ordered CdSe0.5Te0.5 [P3m1] | HSE | lowest optical phonon frequency at Γ (imaginary shown as negative) 33.13 cm-1